Calculated properties

clean Cu(100), ordered monolayer of the phosphonic acid C18H39O3P (R-PO(OH)2 → RPO3H* + ½ H2, R = octadecyl), packing density 4.51 molecules/nm², 2 per supercell by BEEF-vdW on rev-vdW-DF2 geometries (remark: not checked against measurements) → reaction energy per molecule (from the uncoated surface and the gas, negative if favourable) -2.43 eV, work function of the uncoated surface 4.73 eV